- BiPtLa₃ (Pnma): r2SCAN+rVV10 field gradient Vzz (Bi) 9.31 ×10²¹ V/m², field gradient's asymmetry (Bi) 0.26, quadrupole coupling size (Bi) 95.0 MHz, highest NQR line (Bi) 15.7 MHz